First-principles data

gaseous CBrI2⁺ (singlet, cation of: bromodiiodomethyl radical) was studied in ωB97X-D3(BJ), where its C–Br separation equals 1.805 Å, its central atom–ligand distance d(C–I) equals 2.000 Å, its bond angle ∠(Br–C–I) equals 120 ° and its I-C-I bond angle equals 121 °.